## gas-phase addition of HI to MoO₂Br₂ to form MoO(OH)Br₂I
transition-state theory with Eckart tunneling on PBE0-D3(BJ)//ωB97X-D3(BJ) results
remark: not checked against measurements; part of the path wasn't followed, so the barrier may be higher; may be far slower at low pressure
log10(k∞/cm³ molecule⁻¹ s⁻¹) at 100 °C: -20.5
log10(k∞/cm³ molecule⁻¹ s⁻¹) at 200 °C: -19.1
log10(k∞/cm³ molecule⁻¹ s⁻¹) at 300 °C: -18.2
log10(k∞/cm³ molecule⁻¹ s⁻¹) at 400 °C: -17.5

## gas-phase ligand exchange between HfI₄ and SiH₂Cl₂ to form HfClI₃ and SiH₂ClI
transition-state theory with Eckart tunneling on r2SCAN-D4//ωB97X-D3(BJ) results
remark: not checked against measurements
log10(k∞/cm³ molecule⁻¹ s⁻¹) at 100 °C: -26.3
log10(k∞/cm³ molecule⁻¹ s⁻¹) at 200 °C: -23.8
log10(k∞/cm³ molecule⁻¹ s⁻¹) at 300 °C: -22.2
log10(k∞/cm³ molecule⁻¹ s⁻¹) at 400 °C: -21.0

## gas-phase oxidative addition Ru(tmm)(CO)2 + CH3CH2I → Ru(C2H5)(tmm)I(CO)2, tmm: trimethylenemethane
transition-state theory with Eckart tunneling on ωB97M-V//ωB97X-D3(BJ) results
remark: this method missed its lab check on rates; may be far slower at low pressure; backside and radical paths weren't searched
log10(k∞/cm³ molecule⁻¹ s⁻¹) at 100 °C: -24.4
log10(k∞/cm³ molecule⁻¹ s⁻¹) at 200 °C: -22.5
log10(k∞/cm³ molecule⁻¹ s⁻¹) at 300 °C: -21.2
log10(k∞/cm³ molecule⁻¹ s⁻¹) at 400 °C: -20.3

## gas-phase reaction Si(CH3)3(NHSi(CH3)3) + SiH3OH → Si(CH3)3(OSiH3) + Si(CH3)3(NH2), second reactant: a molecular model of a lone silanol, in its smallest model; surface modeled: silica
transition-state theory with Eckart tunneling on PBE0-D3(BJ)//ωB97X-D3(BJ) results
remark: not checked against measurements
log10(k∞/cm³ molecule⁻¹ s⁻¹) at 100 °C: -25.9
log10(k∞/cm³ molecule⁻¹ s⁻¹) at 200 °C: -23.7
log10(k∞/cm³ molecule⁻¹ s⁻¹) at 300 °C: -22.3
log10(k∞/cm³ molecule⁻¹ s⁻¹) at 400 °C: -21.3

## gas-phase addition of CH₃OH to MoO₂Cl₂ to form MoO(CH₃O)(OH)Cl₂
transition-state theory with Eckart tunneling on PBE0-D3(BJ)//ωB97X-D3(BJ) results
remark: not checked against measurements; may be far slower at low pressure
log10(k∞/cm³ molecule⁻¹ s⁻¹) at 100 °C: -22.4
log10(k∞/cm³ molecule⁻¹ s⁻¹) at 200 °C: -20.9
log10(k∞/cm³ molecule⁻¹ s⁻¹) at 300 °C: -19.8
log10(k∞/cm³ molecule⁻¹ s⁻¹) at 400 °C: -18.9

## homogeneous gas-phase protolytic reaction between MoO₂Cl₂ and H₂O₂ producing MoO₂(OOH)Cl and HCl
transition-state theory with Eckart tunneling on r2SCAN-D4//ωB97X-D3(BJ) results
remark: the same calculation in ωB97M-V missed its lab check on rates
log10(k∞/cm³ molecule⁻¹ s⁻¹) at 100 °C: -18.3
log10(k∞/cm³ molecule⁻¹ s⁻¹) at 200 °C: -17.5
log10(k∞/cm³ molecule⁻¹ s⁻¹) at 300 °C: -17.0
log10(k∞/cm³ molecule⁻¹ s⁻¹) at 400 °C: -16.5

## the gas-phase reaction Ru(C6H6) + Si(OH)4 → RuH(OSi(OH)3)(C6H6), second reactant: a molecular model of a silanol, in a model with no Si-H; surface modeled: silica
transition-state theory with Eckart tunneling on PW6B95-D3(BJ)//ωB97X-D3(BJ) (ωB97X-V for some structures) results
remark: not checked against measurements; another of the model's groups binds in the highest saddle, which may lie too low; needs a change of spin, so may be far slower; overstated, as the saddle lies below the reactants
log₁₀ k∞ at 100 °C (singlet PES, k∞ in cm³ molec⁻¹ s⁻¹): -12.8
log₁₀ k∞ at 200 °C (singlet PES, k∞ in cm³ molec⁻¹ s⁻¹): -13.4
log₁₀ k∞ at 300 °C (singlet PES, k∞ in cm³ molec⁻¹ s⁻¹): -13.8
log₁₀ k∞ at 400 °C (singlet PES, k∞ in cm³ molec⁻¹ s⁻¹): -14.0

## gas-phase reaction Hf(N(CH3)2)3Cp + HOSiH2OSiH2OH → Hf(OSiH2OSiH2OH)(N(CH3)2)3 + CpH, second reactant: a molecular model of a pair of neighbouring silanols; surface modeled: silica
transition-state theory with Eckart tunneling on r2SCAN-D4//ωB97X-D3(BJ) results
remark: not checked against measurements; a proton relay through the neighboring OH wasn't searched, and can be far lower; another of the model's groups binds in the highest saddle, which may lie too low
log10(k∞/cm³ molecule⁻¹ s⁻¹) at 100 °C: -17.8
log10(k∞/cm³ molecule⁻¹ s⁻¹) at 200 °C: -17.7
log10(k∞/cm³ molecule⁻¹ s⁻¹) at 300 °C: -17.6
log10(k∞/cm³ molecule⁻¹ s⁻¹) at 400 °C: -17.5

## Ga(CH₃)₃ + SiH₂Cl₂ → Ga(SiHCl₂)(CH₃)₂ + CH₄ (silylation, gas phase)
transition-state theory with Eckart tunneling on CCSD(T)//ωB97X-D3(BJ) results
remark: not checked against measurements; its basis overbinds saddles with such heavy atoms, so the barrier is probably too low
log10(k∞/cm³ molecule⁻¹ s⁻¹) at 100 °C: -33.6
log10(k∞/cm³ molecule⁻¹ s⁻¹) at 200 °C: -29.7
log10(k∞/cm³ molecule⁻¹ s⁻¹) at 300 °C: -27.0
log10(k∞/cm³ molecule⁻¹ s⁻¹) at 400 °C: -25.1

## gas-phase reaction HCl + Si(CH3)(OSiH3)3 → CH4 + SiCl(OSiH3)3, second reactant: a molecular model of a methyl; surface modeled: a low-k organosilicate
transition-state theory with Eckart tunneling on CCSD(T)//ωB97X-D3(BJ) results
remark: not checked against measurements
log10(k∞/cm³ molecule⁻¹ s⁻¹) at 100 °C: -37.8
log10(k∞/cm³ molecule⁻¹ s⁻¹) at 200 °C: -32.7
log10(k∞/cm³ molecule⁻¹ s⁻¹) at 300 °C: -29.4
log10(k∞/cm³ molecule⁻¹ s⁻¹) at 400 °C: -27.0

## gas-phase protolysis MoCp(CO)2(NO) + HCl → MoCl(CO)2(NO) + CpH
transition-state theory with Eckart tunneling on PBE0-D3(BJ)//ωB97X-D3(BJ) results
remark: the same calculation in ωB97M-V missed its lab check on rates
log10(k∞/cm³ molecule⁻¹ s⁻¹) at 100 °C: -28.2
log10(k∞/cm³ molecule⁻¹ s⁻¹) at 200 °C: -25.2
log10(k∞/cm³ molecule⁻¹ s⁻¹) at 300 °C: -23.2
log10(k∞/cm³ molecule⁻¹ s⁻¹) at 400 °C: -21.7

## abstraction reaction NbCl₅ + CH₃ → NbCl₄ + CH₃Cl in the gas phase
transition-state theory with Eckart tunneling on CCSD(T)//ωB97X-D3(BJ) results
remark: not checked against measurements; its basis overbinds saddles with such heavy atoms, so the barrier is probably too low
log10(k∞/cm³ molecule⁻¹ s⁻¹) at 100 °C: -16.2
log10(k∞/cm³ molecule⁻¹ s⁻¹) at 200 °C: -15.4
log10(k∞/cm³ molecule⁻¹ s⁻¹) at 300 °C: -14.8
log10(k∞/cm³ molecule⁻¹ s⁻¹) at 400 °C: -14.4